DFT results

Task: estimate the LDA result for Nb3Co4Al in #123.
Answer: electronic DOS in a window of about ±0.2 eV centered on the Fermi energy 0.674 states/eV per atom

Task: estimate the BLYP result for AuIn in #11.
Answer: electronic DOS in a window of about ±0.2 eV centered on the Fermi energy 0.284 states/eV per atom and average Fermi velocity 11.01 10⁵ m/s

Task: estimate the SOGGA result for MoIrCo6 in #123.
Answer: electronic DOS in a window of about ±0.2 eV centered on the Fermi energy 1.347 states/eV per atom, spin polarisation of the electronic states near the Fermi level 6.83 % and largest local spin magnetic moment μ_spin 1.060 μ_B

Q: What does HSE06 give for TiMoTaC3 in #156 (P = 4 GPa)?
A: The electronic DOS in a window of about ±0.2 eV centered on the Fermi energy is 0.251 states/eV per atom.

Task: estimate the WC result for TaMoSi2C4 in #156.
Answer: electronic DOS in a window of about ±0.2 eV centered on the Fermi energy 0.405 states/eV per atom

Q: What does SCAN give for MoAs2 in #36 (biaxially strained by -2% in the (001) plane)?
A: The electronic DOS in a window of about ±0.2 eV centered on the Fermi energy is 0.154 states/eV per atom.

Task: estimate the PBEsol result for A15 Nb3In (-0.75% axial strain in the [110] direction).
Answer: electronic DOS in a window of about ±0.2 eV centered on the Fermi energy 1.493 states/eV per atom, energy relative to the unstrained structure -1.059 meV/atom and uniaxial normal stress (compression negative) 0.971 GPa

Task: estimate the SOGGA result for Nb4Ni in Fmmm.
Answer: electronic DOS in a window of about ±0.2 eV centered on the Fermi energy 0.976 states/eV per atom